First-principles data

With PBE, we obtain for Ba₂ZrNbO₆ (P4/mmm, tetragonal) a mean atomic volume of 15 Å³/atom.